{"formula": "NiAl", "sg": "Pm-3m, cubic", "case": "N-O pair (both atoms off-center substitutionals on Ni sites), CsCl-type lattice, 108-site simulation cell, r(N–O) = 2.72 Å, nominal site separation 2.86 Å, without shared host neighbors, N next to 1 Ni and 4 Al, O 4-fold coordinated by Al", "xc": "PBEsol on rescaled r2SCAN geometries", "remark": "not checked against measurements; may include binding to the vacancies beside the guests; the interaction reaches far, so further shells and periodic images may matter", "pair binding energy (positive when binding is favorable) [eV]": 1.249}
{"formula": "single Nb atom on free-standing monolayer 1H-MoS2 with a V_MoS6 vacancy complex (one Mo and its six S neighbours missing)", "xc": "RPBE on r2SCAN+rVV10 geometries", "remark": "the same calculation in r2SCAN+rVV10 missed its lab check; includes a lasting relaxation of the sheet; the empty opening is metastable", "E_b at the lowest-energy site, relative to the free atom (positive = bound) [eV]": 8.16, "transition-state energy for penetration relative to the free atom [eV]": -7.41, "ΔE at the most stable site, relative to an adatom on the defect-free sheet [eV]": -6.00, "energy difference between the penetration transition state and an adatom on the pristine sheet, positive if the transition state is higher [eV]": -5.25}
{"formula": "one vanadium atom on an unsupported 1H-phase WS2 monolayer with one sulfur vacancy on the upper side", "xc": "rev-vdW-DF2 on r2SCAN+rVV10 geometries", "remark": "the same calculation in r2SCAN+rVV10 missed its lab check", "E_b at the lowest-energy site, relative to the free atom (positive = bound) [eV]": 4.09, "transition-state energy for penetration relative to the free atom [eV]": -0.05, "ΔE at the most stable site, relative to an adatom on the defect-free sheet [eV]": -1.88, "energy difference between the penetration transition state and an adatom on the pristine sheet, positive if the transition state is higher [eV]": 2.16}
{"formula": "one Pt atom on free-standing graphene with a divacancy whose 4 rim atoms are each terminated by one H", "xc": "HSE06+rVV10 on r2SCAN+rVV10 geometries", "remark": "the same calculation in r2SCAN+rVV10 missed its lab check; a lower state that displaces an atom of the sheet isn't counted", "E_b at the lowest-energy site, relative to the free atom (positive = bound) [eV]": 2.56, "ΔE at the most stable site, relative to an adatom on the defect-free sheet [eV]": -0.97}
{"formula": "single Ag adatom on free-standing pristine monolayer 1H-MoS2 under 6% biaxial tensile strain", "xc": "HSE06+rVV10 on r2SCAN+rVV10 geometries", "remark": "the same calculation in r2SCAN+rVV10 missed its lab check", "E_b at the lowest-energy site, relative to the free atom (positive = bound) [eV]": 1.58, "transition-state energy for penetration relative to the free atom [eV]": 0.74}
{"formula": "one Co atom on free-standing monolayer h-BN with a 21.8° tilt boundary of pentagons and heptagons, with B-B bonds", "xc": "rev-vdW-DF2 on r2SCAN+rVV10 geometries", "remark": "the same calculation in r2SCAN+rVV10 missed its lab check", "E_b at the lowest-energy site, relative to the free atom (positive = bound) [eV]": 1.24, "transition-state energy for penetration relative to the free atom [eV]": -0.17, "ΔE at the most stable site, relative to an adatom on the defect-free sheet [eV]": -0.68, "energy difference between the penetration transition state and an adatom on the pristine sheet, positive if the transition state is higher [eV]": 0.39}
{"formula": "Al", "sg": "Fm-3m, cubic", "case": "Cu_Al–Cu_Al defect pair, separated by 4.86 Å, their lattice sites by 4.88 Å, 2 host atoms adjacent to both, 108-site supercell", "xc": "r2SCAN", "remark": "this method missed its lab check on indium's pairs in Cu and Ag; may not be converged with the k-mesh", "pair binding energy (positive when binding is favorable) [eV]": -0.005}
{"formula": "one Au adatom on free-standing monolayer 1H-MoS2 with one Mo replaced by Nb", "xc": "HSE06+rVV10 on r2SCAN+rVV10 geometries", "remark": "the same calculation in r2SCAN+rVV10 missed its lab check", "E_b at the lowest-energy site, relative to the free atom (positive = bound) [eV]": 1.87, "transition-state energy for penetration relative to the free atom [eV]": 4.04, "ΔE at the most stable site, relative to an adatom on the defect-free sheet [eV]": -1.07, "energy difference between the penetration transition state and an adatom on the pristine sheet, positive if the transition state is higher [eV]": 4.85}
{"formula": "one Co atom on free-standing pristine monolayer 1H-MoSe2", "xc": "RPBE on r2SCAN+rVV10 geometries", "remark": "the same calculation in r2SCAN+rVV10 missed its lab check", "E_b at the lowest-energy site, relative to the free atom (positive = bound) [eV]": 1.58, "transition-state energy for penetration relative to the free atom [eV]": -0.77}
{"formula": "Mo adatom on freestanding perfect graphene, biaxially stretched by 4%", "xc": "r2SCAN+rVV10", "remark": "this method missed its lab check", "E_b at the lowest-energy site, relative to the free atom (positive = bound) [eV]": 0.46, "transition-state energy for penetration relative to the free atom [eV]": 4.59, "relative energy of the deepest site (zero: Mo atom in its bulk) [eV]": 5.53, "energy of the penetration transition state referenced to bulk Mo [eV]": 10.58}
{"formula": "Cu", "sg": "Fm-3m, cubic", "case": "Ag-F complex formed by replacing two Cu atoms with one Ag and one F, separated by 3.02 Å, their lattice sites by 3.57 Å, 4 host atoms adjacent to both, 108-site supercell", "xc": "RPBE on rescaled r2SCAN geometries", "remark": "the same calculation in r2SCAN missed its lab check on indium's pairs in Cu and Ag", "pair binding energy (positive when binding is favorable) [eV]": 0.021}
{"formula": "single Bi adatom on a free-standing pristine 1T-PtS2 monolayer", "xc": "rev-vdW-DF2 on r2SCAN+rVV10 geometries", "remark": "the same calculation in r2SCAN+rVV10 missed its lab check; may not be converged", "E_b at the lowest-energy site, relative to the free atom (positive = bound) [eV]": 0.97, "transition-state energy for penetration relative to the free atom [eV]": 1.67}
{"formula": "one niobium atom on a suspended hexagonal BN single layer with one nitrogen monovacancy", "xc": "r2SCAN+rVV10", "remark": "this method missed its lab check; a lower state that displaces an atom of the sheet isn't counted", "E_b at the lowest-energy site, relative to the free atom (positive = bound) [eV]": 3.82, "relative energy of the deepest site (zero: Nb atom in its bulk) [eV]": 2.94, "ΔE at the most stable site, relative to an adatom on the defect-free sheet [eV]": -2.90}
{"formula": "single Cu adatom on suspended graphene with a tetravacancy made by removing one C atom and its three neighbours, each of its 6 edge atoms terminated by one H", "xc": "rev-vdW-DF2 on r2SCAN+rVV10 geometries", "remark": "the same calculation in r2SCAN+rVV10 missed its lab check", "E_b at the lowest-energy site, relative to the free atom (positive = bound) [eV]": 1.47, "transition-state energy for penetration relative to the free atom [eV]": -0.48, "ΔE at the most stable site, relative to an adatom on the defect-free sheet [eV]": -1.08, "energy difference between the penetration transition state and an adatom on the pristine sheet, positive if the transition state is higher [eV]": -0.10}
{"formula": "isolated Hf atom on substrate-free 1H-WSe2 single layer with a through-thickness Se divacancy, one Se atom missing from each face at the same lateral site", "xc": "rev-vdW-DF2 on r2SCAN+rVV10 geometries", "remark": "the same calculation in r2SCAN+rVV10 missed its lab check", "E_b at the lowest-energy site, relative to the free atom (positive = bound) [eV]": 5.54, "transition-state energy for penetration relative to the free atom [eV]": -2.49, "ΔE at the most stable site, relative to an adatom on the defect-free sheet [eV]": -3.90, "energy difference between the penetration transition state and an adatom on the pristine sheet, positive if the transition state is higher [eV]": -0.84}
{"formula": "W adatom on freestanding perfect graphene, biaxially stretched by 4%", "xc": "HSE06+rVV10 on r2SCAN+rVV10 geometries", "remark": "the same calculation in r2SCAN+rVV10 missed its lab check", "E_b at the lowest-energy site, relative to the free atom (positive = bound) [eV]": 0.80, "transition-state energy for penetration relative to the free atom [eV]": 2.99}
{"formula": "one Zn atom on free-standing monolayer 1T-PtSe2 with one Se vacancy in the upper face", "xc": "rev-vdW-DF2 on r2SCAN+rVV10 geometries", "remark": "the same calculation in r2SCAN+rVV10 missed its lab check", "E_b at the lowest-energy site, relative to the free atom (positive = bound) [eV]": 1.25, "transition-state energy for penetration relative to the free atom [eV]": 0.19, "ΔE at the most stable site, relative to an adatom on the defect-free sheet [eV]": -1.27, "energy difference between the penetration transition state and an adatom on the pristine sheet, positive if the transition state is higher [eV]": 0.17}
{"formula": "single Hf adatom on suspended graphene with a tetravacancy made by removing one C atom and its three neighbours, each of its 6 edge atoms terminated by one H", "xc": "rev-vdW-DF2 on r2SCAN+rVV10 geometries", "remark": "the same calculation in r2SCAN+rVV10 missed its lab check; a lower state that displaces an atom of the sheet isn't counted", "E_b at the lowest-energy site, relative to the free atom (positive = bound) [eV]": 3.47, "ΔE at the most stable site, relative to an adatom on the defect-free sheet [eV]": -1.85}
{"formula": "isolated Li atom on defective free-standing ML 1H-MoTe2 (one V_Te, upper Te sublayer)", "xc": "rev-vdW-DF2 on r2SCAN+rVV10 geometries", "remark": "the same calculation in r2SCAN+rVV10 missed its lab check", "E_b at the lowest-energy site, relative to the free atom (positive = bound) [eV]": 2.39, "transition-state energy for penetration relative to the free atom [eV]": 0.13, "ΔE at the most stable site, relative to an adatom on the defect-free sheet [eV]": -1.06, "energy difference between the penetration transition state and an adatom on the pristine sheet, positive if the transition state is higher [eV]": 1.46}
{"formula": "one Ir atom on a suspended 1H-MoS2 monolayer having a single upper-face S vacancy, with 2% biaxial tensile strain", "xc": "RPBE on r2SCAN+rVV10 geometries", "remark": "the same calculation in r2SCAN+rVV10 missed its lab check", "E_b at the lowest-energy site, relative to the free atom (positive = bound) [eV]": 4.68, "transition-state energy for penetration relative to the free atom [eV]": -1.30, "ΔE at the most stable site, relative to an adatom on the defect-free sheet [eV]": -2.12, "energy difference between the penetration transition state and an adatom on the pristine sheet, positive if the transition state is higher [eV]": 1.26}
{"formula": "one Na atom on a suspended 1H-MoS2 monolayer having a single upper-face S vacancy, with 4% biaxial tensile strain", "xc": "r2SCAN+rVV10", "remark": "this method missed its lab check", "E_b at the lowest-energy site, relative to the free atom (positive = bound) [eV]": 2.78, "transition-state energy for penetration relative to the free atom [eV]": 2.06, "relative energy of the deepest site (zero: Na atom in its bulk) [eV]": -1.65, "energy of the penetration transition state referenced to bulk Na [eV]": 3.20, "ΔE at the most stable site, relative to an adatom on the defect-free sheet [eV]": -0.64, "energy difference between the penetration transition state and an adatom on the pristine sheet, positive if the transition state is higher [eV]": 4.20}
{"formula": "GaS monolayer, free-standing, with one top-side S point vacancy and one K atom", "xc": "HSE06+rVV10 on r2SCAN+rVV10 geometries", "remark": "the same calculation in r2SCAN+rVV10 missed its lab check", "E_b at the lowest-energy site, relative to the free atom (positive = bound) [eV]": 2.22, "ΔE at the most stable site, relative to an adatom on the defect-free sheet [eV]": -1.00}
{"formula": "K adatom on a free-standing 1H-WS2 monolayer with a nearest-neighbour S divacancy in the top layer", "xc": "rev-vdW-DF2 on r2SCAN+rVV10 geometries", "remark": "the same calculation in r2SCAN+rVV10 missed its lab check", "E_b at the lowest-energy site, relative to the free atom (positive = bound) [eV]": 2.55, "transition-state energy for penetration relative to the free atom [eV]": 7.27, "ΔE at the most stable site, relative to an adatom on the defect-free sheet [eV]": -1.37, "energy difference between the penetration transition state and an adatom on the pristine sheet, positive if the transition state is higher [eV]": 8.45}
{"formula": "lone Zn atom on a substrate-free pristine 1H-MoS2 single layer", "xc": "rev-vdW-DF2 on r2SCAN+rVV10 geometries", "remark": "the same calculation in r2SCAN+rVV10 missed its lab check", "E_b at the lowest-energy site, relative to the free atom (positive = bound) [eV]": 0.15, "transition-state energy for penetration relative to the free atom [eV]": 5.52}
{"formula": "lone Pb atom on a free-standing graphene membrane with a 21.8° tilt grain boundary consisting of pentagons and heptagons", "xc": "rev-vdW-DF2 on r2SCAN+rVV10 geometries", "remark": "the same calculation in r2SCAN+rVV10 missed its lab check", "E_b at the lowest-energy site, relative to the free atom (positive = bound) [eV]": 0.89, "transition-state energy for penetration relative to the free atom [eV]": 8.47, "ΔE at the most stable site, relative to an adatom on the defect-free sheet [eV]": -0.43, "energy difference between the penetration transition state and an adatom on the pristine sheet, positive if the transition state is higher [eV]": 8.94}
{"formula": "one Pd atom on a free-standing 1H-MoTe2 sheet with an O impurity on one Te site of the upper surface", "xc": "RPBE on r2SCAN+rVV10 geometries", "remark": "the same calculation in r2SCAN+rVV10 missed its lab check", "E_b at the lowest-energy site, relative to the free atom (positive = bound) [eV]": 1.77, "transition-state energy for penetration relative to the free atom [eV]": -0.03, "ΔE at the most stable site, relative to an adatom on the defect-free sheet [eV]": -0.01, "energy difference between the penetration transition state and an adatom on the pristine sheet, positive if the transition state is higher [eV]": 1.73}
{"formula": "Mo", "sg": "Im-3m, cubic", "case": "Al_Mo–Al_Mo defect pair, separated by 4.46 Å, their lattice sites by 4.46 Å, 2 host atoms adjacent to both, 108-site supercell", "xc": "r2SCAN", "remark": "this method missed its lab check on indium's pairs in Cu and Ag; may not be converged with the k-mesh", "pair binding energy (positive when binding is favorable) [eV]": -0.044}
{"formula": "lone Zn atom on a substrate-free pristine 1H-WSe2 single layer", "xc": "HSE06+rVV10 on r2SCAN+rVV10 geometries", "remark": "the same calculation in r2SCAN+rVV10 missed its lab check", "E_b at the lowest-energy site, relative to the free atom (positive = bound) [eV]": 0.21, "transition-state energy for penetration relative to the free atom [eV]": 4.08}
{"formula": "one Ni atom on a substrate-free 1T-PtS2 single layer with an isolated S vacancy in the upper atomic plane of S", "xc": "HSE06+rVV10 on r2SCAN+rVV10 geometries", "remark": "the same calculation in r2SCAN+rVV10 missed its lab check", "E_b at the lowest-energy site, relative to the free atom (positive = bound) [eV]": 3.90, "transition-state energy for penetration relative to the free atom [eV]": -1.50, "ΔE at the most stable site, relative to an adatom on the defect-free sheet [eV]": -2.10, "energy difference between the penetration transition state and an adatom on the pristine sheet, positive if the transition state is higher [eV]": 0.30}
{"formula": "one S atom on free-standing graphene with a divacancy", "xc": "RPBE-D3(0) on r2SCAN+rVV10 geometries", "remark": "barely checked against measurements", "E_b (most stable site, vs. free atom, positive when bound) [eV]": 5.06}
{"formula": "isolated Bi atom on unsupported graphene with a divacancy whose rim has 4 C sites occupied by O", "xc": "rev-vdW-DF2 on r2SCAN+rVV10 geometries", "remark": "the same calculation in r2SCAN+rVV10 missed its lab check", "E_b at the lowest-energy site, relative to the free atom (positive = bound) [eV]": 0.20, "transition-state energy for penetration relative to the free atom [eV]": 1.77, "ΔE at the most stable site, relative to an adatom on the defect-free sheet [eV]": -0.02, "energy difference between the penetration transition state and an adatom on the pristine sheet, positive if the transition state is higher [eV]": 1.95}
{"formula": "lone Sb atom on a substrate-free pristine 1H-TaS2 single layer", "xc": "RPBE on rev-vdW-DF2 geometries", "remark": "the same calculation in r2SCAN+rVV10 missed its lab check", "E_b at the lowest-energy site, relative to the free atom (positive = bound) [eV]": 1.57, "transition-state energy for penetration relative to the free atom [eV]": 3.42}